TiO2 in its rutile form, Cm-symmetry film with -3% equibiaxial strain in the (111) plane by DFT-PBEsol (remark: not checked against measurements) => frequency of the lowest optical mode at Γ in the 24-atom cell without LO-TO splitting 52 cm^-1, Gamma-point frequency of the top optical branch (24-atom cell, nonanalytic term omitted) 849 cm^-1
antipolar orthorhombic (Pbca) Hf0.5Zr0.5O2 doped with 3.12 cat.% Ge, no applied stress, one SQS realization with cell contents Zr16Hf15GeO64 by DFT-PBEsol (remark: not checked against measurements) => minimum pseudocubic lattice parameter 5.002 Å, middle pseudocubic lattice parameter 5.052 Å, longest edge of the pseudocubic cell 5.220 Å
diamond cubic Si [Fd-3m], Pd on Si's site next to interstitial H, net spin 1 μB at charge 0 and 0 μB at charge -1 by DFT-HSE06 (remark: the spin is unsure; one vibration describes it poorly; such values missed their lab check) => mean number of phonons emitted (Huang–Rhys factor) on relaxing in charge state 0 from the charge -1 geometry 7.9, energy of the effective phonon mode at charge 0, 1D configuration coordinate for the 0/-1 transition 24 meV, mean number of phonons emitted (Huang–Rhys factor) on relaxing in charge state -1 from the charge 0 geometry 11, energy of the effective phonon mode at charge -1, 1D configuration coordinate for the 0/-1 transition 18 meV, emission FWHM at 0 K for electron capture in charge state 0 0.09 eV, full width at half maximum of the emission band at 0 K for hole capture at charge -1 0.06 eV
CH3CH(CH3)NC(CH3)(O)NC(CH3)CH3 adsorbed on the Co(0001) surface by rev-vdW-DF2 (remark: this method missed its lab check) => E_form using CH4, NH3, H2O and H2 gases as references 6.82 eV
F-covered Mo(110) at a coverage of 14.3 F atoms/nm², starting from the clean surface, reaction F(g) → F(surface), periodic surface cell, 0.84 nm² in area by r²SCAN+rVV10 (remark: this method missed its lab check) => average reaction energy from zero to this coverage -5.14 eV
InGaZnO4 in the amorphous phase, O atom (neighbours Ga at 1.91 Å (which has 5 O), In at 2.11 Å (5 O), In at 2.15 Å (6 O); 2.41 Å from the defect) at an O vacancy (charge 0; the missing O was bonded to 1 In and 3 Ga; nearest metals Ga at 1.8 Å, Ga at 2.3 Å, Ga at 2.3 Å, In at 2.4 Å and Ga at 3.6 Å) by DFT-r2SCAN (remark: not checked against measurements; a learned potential made the glass; it may ionize in a larger cell; with the core hole its sign may differ) => initial-state oxygen 1s core-electron binding energy minus its mean value in the film without defects -0.24 eV, O 1s binding energy shift in the initial-state approximation, relative to the same atom without the defect 0.38 eV
outward diffusion of C at the Al/Co-terminated CoAl(110) surface, 1.5 C atoms/nm², from its most stable site 2.15 to 4.3 Å deep to that up to 2.15 Å deep by r²SCAN+rVV10 + harmonic transition-state theory on rescaled rev-vdW-DF2 geometries and vibrations (remark: not checked against measurements; the slab may have a lower magnetic state; a whole plane shifted sideways, so it may depend on the slab's size) => base-10 logarithm of the rate constant in s⁻¹ at 200 °C 5.2, base-10 logarithm of the rate constant in s⁻¹ at 300 °C 6.6, base-10 logarithm of the rate constant in s⁻¹ at 400 °C 7.6
bare hexagonal La2O3(0001), O atom (in CH3O; bonded to C, and to 3 La of the surface; accepting an H bond from O) of reacted MeOH (split into CH3O (on La) and H (on La and O)), coverage 0.83 per nm² by r²SCAN ΔSCF on r²SCAN+rVV10 geometries (remark: its lab check passed, but had no case like this; other products may be lower; a little less sure, as it converged slowly) => BE(O 1s) relative to E_vac of the surface prior to adsorption (single-line experimental calibration) 535.03 eV
strained Si0.75Ge0.25(001)-(2×1):H, lattice-matched in plane to Si (strain −1.0%), reaction SiH4(g) + H* → SiH3* + H2(g) (exchange with a surface group; the molecule's Si atom gives one of its own H atoms to the leaving group, and takes the surface's) at a surface Si atom, slab model with a 2.36 nm² lateral cell by r²SCAN+rVV10 (remark: not checked against measurements; one random arrangement of the alloy) => adsorption energy of the reactant before it reacts (negative values mean binding) -0.19 eV, ΔE_rxn from the separated reactants to the separated products -0.17 eV, energy of reaction from isolated reactants to adsorbed products, before any product desorbs -0.19 eV, product desorption energy 0.02 eV
gas-phase reaction BMe3 → BMe2 + Me by PBE0-D3(BJ) (remark: not checked against measurements) => bond dissociation enthalpy (BDE) at 298 K 420.7 kJ mol⁻¹, reaction entropy at a temperature of 298 K and a pressure of 1 bar 164 J/(mol K)
gas-phase reaction [AlMe2Et]2 → 2 AlMe2Et by a collision-limit estimate on PBE0-D3(BJ) (remark: not checked against measurements) => upper-limit estimate of log10(k∞ / s⁻¹) at T = 200 °C 11.3
B–Mg pair (neutral atoms, isolated), b = 0 trajectory on the lowest electronic state found, as a function of relative translational energy by scalar-relativistic CCSD(T) (remark: not checked against measurements) => r_min at 1 eV 1.815 Å, r_min at 3 eV 1.575 Å, r_min at 10 eV 1.265 Å, r_min at 30 eV 0.920 Å, r_min at 100 eV 0.626 Å, r_min at 300 eV 0.4299 Å
amorphous In-Ga-Zn oxide (In:Ga:Zn = 1:3:6), Zn atom (neighbours O at 2.00, 2.01 and 2.03 Å; nearest metal Zn at 2.83 Å; 2.19 Å from the defect) at an O vacancy holding one H (charge 0; as H on metal; the missing O was bonded to 1 Ga and 3 Zn; nearest metals Zn at 1.8 Å, Ga at 1.9 Å, Zn at 2.2 Å, Zn at 2.7 Å and Zn at 3.5 Å) by LAK on r²SCAN geometries (remark: a learned potential made the glass; it may ionize in a larger cell; this form is never the stable one in HSE06) => spin-up minus spin-down s-electron count in the atomic PAW sphere 0.029 electrons, p spin population ρp inside the atom's PAW sphere 0.021 electrons, d contribution to the atomic spin moment inside the PAW sphere 0.006 electrons
gas-phase dissociation SnCl2(thf)⁺ → SnCl2⁺ + THF, thf: tetrahydrofuran by ωB97M-V//ωB97X-D3(BJ) (remark: not checked against measurements) => energy of dissociation at 0 K 2.30 eV
clean (110) surface of tungsten, bis(cyclopentadienyl)dimethylhafnium adsorbed on a full inhibitor layer of butanethiol (bound by BuSH → C4H9* + S* + ½ H2; 2.7 per nm²), less one molecule per cell,, 1.48 nm² of surface per supercell by transition-state theory on rev-vdW-DF2//r²SCAN+rVV10 (remark: not checked against measurements; with estimated vibrations) => Arrhenius E_des for intact molecular desorption at 250 °C 1.30 eV, common logarithm of k_des in s⁻¹ for the molecularly adsorbed species leaving intact at 150 °C 5.5, common logarithm of k_des in s⁻¹ for the molecularly adsorbed species leaving intact at 250 °C 8.4, common logarithm of k_des in s⁻¹ for the molecularly adsorbed species leaving intact at 350 °C 10.4
amorphous In-Ga-Zn-O (In:Ga:Zn = 4:2:3), O atom (bonded to 2 In and 2 Zn; to 3 In and 1 Zn without the defect; 1.95 Å from the defect) at an O vacancy (charge +2; the missing O was bonded to 2 In and 1 Zn; nearest metals Zn at 2.0 Å, In at 2.4 Å, In at 2.6 Å, In at 3.1 Å and Zn at 3.1 Å) by DFT-r2SCAN (remark: such values missed their lab check; a learned potential made the glass) => nuclear quadrupole coupling constant C_Q of ¹⁷O 2.09 MHz, ηQ 0.85
S in place of one Si atom 5.1 Å below the Si-terminated PtSi(011) surface, axes b < a < c by RPBE on rescaled rev-vdW-DF2 geometries (remark: the same calculation in rev-vdW-DF2 missed its lab check on pure metals) => E_f(S_Si) referenced to H2S(g) − H2(g) and solid Si 2.30 eV
methyl-terminated amorphous SiO2 with residual OH (2.8 Si-CH3 and 1.4 OH per nm²), a model of SiOCH, reaction O-H* + HfCp2Me2 → O-Hf(C5H5)2Me* + CH4 (HfCp2Me2 = bis(cyclopentadienyl)dimethylhafnium), 1.45 nm² surface unit cell, gas-phase pressure of 10 Pa by transition-state theory on HSE06-D3(BJ)//r²SCAN+rVV10 (remark: r2SCAN+rVV10 missed its lab check on sticking probabilities; one patch of a glass that a learned potential made; the slab may have a lower form) => log10 of the net turnover frequency in s⁻¹ at 150 °C, neglecting competing reactions 1.5, log10 of the net turnover frequency in s⁻¹ at 250 °C, neglecting competing reactions 0.7, log10 of the net turnover frequency in s⁻¹ at 350 °C, neglecting competing reactions 0.1, log10 of the net turnover frequency in s⁻¹ at 450 °C, neglecting competing reactions -0.3
AlN, Cr substituting for Al (Cr_{Al}), minimum-energy configuration at every charge state by DFT-r2SCAN (remark: not checked against measurements) => P_min (q = 0), lowest principal value of the elastic dipole tensor Pij (P > 0 for expansion) 0.7 eV, median of the three elastic dipole tensor eigenvalues for the defect with charge 0 (positive when the crystal tends to expand) 3.2 eV, elastic dipole tensor, max. principal value (q = 0, > 0 for expansion) 7.5 eV
a-Si3N4 with 4.3 NH2/nm² and 4.3 NH/nm², reaction [C2H3O2]* + Hf(OiPr)4 → OiPr* + [C2H3O2]Hf(OiPr)3 (Hf(OiPr)4 = tetraisopropoxohafnium) at a full inhibitor layer of acetic acid (bound by AcOH + NH2* → C2H3O2* + NH3; 4.3 per nm²), 1.16 nm² surface unit cell, gas-phase pressure of 10 Pa by transition-state theory on rev-vdW-DF2//r²SCAN+rVV10 (remark: not checked against measurements; crowded by its periodic images; its edge-sharing tetrahedra may be unusually reactive; one patch of a glass that a learned potential made; the slab has a lower form; with estimated vibrations) => decadic logarithm of the rate coefficient in s⁻¹ for reaction out of the adsorbed state at 250 °C -12.2
gaseous CBrI, name: bromoiodomethylene by ωB97M-V//ωB97X-D3(BJ) => vertical IE 9.13 eV, adiabatic ionization energy (AIE) 8.46 eV
Ca–Rb pair (neutral atoms, isolated), most stable electronic state found within the spin-unrestricted approach by scalar-relativistic r²SCAN => ⟨S²⟩ value at R = 1.2 Å 0.75, ⟨S²⟩ value at R = 1.3 Å 0.75, ⟨S²⟩ value at R = 1.4 Å 0.75, ⟨S²⟩ value at R = 1.5 Å 0.76, ⟨S²⟩ value at R = 1.6 Å 0.80, ⟨S²⟩ value at R = 1.8 Å 0.79
monoclinic (P21/c) HfO2 with Ta on 12.5% of the cation sites and N on 6.25% of the anion sites, stress-free, one quasi-random Hf28Ta4O60N4 cell by r²SCAN+rVV10 (remark: not checked against measurements) => minimum pseudocubic lattice parameter 5.078 Å, middle pseudocubic lattice parameter 5.156 Å, longest edge of the pseudocubic cell 5.266 Å
amorphous phase of Mo65P35, liquid-quenched by LDA on PBEsol geometries (remark: a learned potential made the glass) => density of states at the Fermi energy N(EF) 0.69 states/(eV atom)
Al2O3(0001) (α phase, clean surface), surface O atom (bonded to 2 Al, and to C of the adsorbate; 0.2 Å above the adsorbate-free surface's top heavy atom) beside intact adsorbed CF3COOH, areal coverage of 0.73 per square nanometer by r²SCAN+rVV10 (remark: at best metastable, as a reacted form is lower; a bond of the surface opens) => shortest O–Al bond 1.87 Å, largest bond length d(O–Al) 1.90 Å, bond length between surface O and adsorbate C 1.53 Å
a free-standing (001) film of 6 cation layers cut from monoclinic (P21/c) HfO2, with 1 NH3 taken up on each face per 26 Å² cell by HSE06 on r²SCAN+rVV10 geometries (remark: not checked against measurements; sensitive to the arrangement of H; the k-mesh can miss a band edge) => ionization energy of the surface with the higher vacuum level 6.76 eV, ionization energy of the surface with the lower vacuum level 6.57 eV, electron affinity of the surface with the higher vacuum level 1.49 eV, χ (surface with lower E_vac) 1.30 eV, calculated Eg (counting any surface states) 5.27 eV
the reaction CH3NH* → CH3N* + H* on Ru(10-15) by harmonic transition-state theory on r²SCAN+rVV10//rev-vdW-DF2 (remark: the same calculation in rev-vdW-DF2 missed its lab check on barriers) => log10 k_fwd (s⁻¹) at 200 °C 5.0, log10 k_fwd (s⁻¹) at 300 °C 6.5, log10 k_fwd (s⁻¹) at 400 °C 7.5, common logarithm of the rate constant of the back reaction in s⁻¹ per site, at 300 °C and unit coverages 2.9
gas-phase ion-pair formation e⁻ + AsCl2(OEt) → AsCl(OEt)⁺ + Cl⁻ + e⁻ by ωB97M-V//ωB97X-D3(BJ) (remark: not checked against measurements) => thermodynamic energy threshold E_thr at 0 K 7.42 eV
atomic B on the Ru/Si-terminated CsCl-type RuSi(110) surface, boron in the energetically favored site, area density 1.4 nm⁻² by rev-vdW-DF2 => wavenumber ν̃ of the lowest of three localised boron vibrations in a static lattice 247 cm^-1, vibrational wavenumber of B in the frozen host (intermediate mode of three) 547 cm^-1, frozen-host frequency of the hardest of the three vibrational modes of the boron atom 836 cm^-1
gas-phase reaction Ga(NMe2)2(OH) → Ga(NMe2)(OH) + NMe2 by a collision-limit estimate on ωB97M-V//PBE0-D3(BJ) (remark: not checked against measurements) => upper-limit estimate of log10(k∞ / s⁻¹) at T = 200 °C -13.5, upper-limit estimate of log10(k∞ / s⁻¹) at T = 300 °C -7.7, upper-limit estimate of log10(k∞ / s⁻¹) at T = 400 °C -3.7
In in place of one Si atom 1.4 Å below the Si-terminated NiSi2(111) surface by rev-vdW-DF2 (remark: this method missed its lab check on pure metals; metastable, as the impurity lies lower away from the site) => In-on-Si defect formation energy E_f (chemical potentials: gas-phase InH3 − 3/2 H2 for In, elemental solid for Si) -0.87 eV, ΔE_seg (this site minus the equivalent site at 4.6 Å depth) 0.37 eV
WF(NH2) + F⁻ channel of DEA to gaseous WF2(NH2) by r²SCAN-D4//ωB97X-D3(BJ) (remark: not checked against measurements; a ground state's spin is unsure) => thermodynamic energy threshold E_thr at 0 K 2.87 eV